compound; system; functional; remark; E_d − E_C (filled KS defect level), q = 0 [eV]
an O vacancy in amorphous In-Sn oxide (In:Sn = 1:1); mean over sites; HSE06; "a learned potential made the glass; probably too shallow; leaves out levels buried in the valence band, so may be too shallow; some of its traps are shallow in r2SCAN, and may ionise in a larger cell"; -0.97